Computed values

With PBEsol, we obtain for C11b Cr2Al a near-Fermi-level density of states (DOS, window half-width ≈ 0.4 eV) of 0.778 states/eV per atom. With r2SCAN, we obtain for TlHClBr (010) (space group Cm, no. 8) (15.0 Å film) an ionisation energy of 6.32 eV.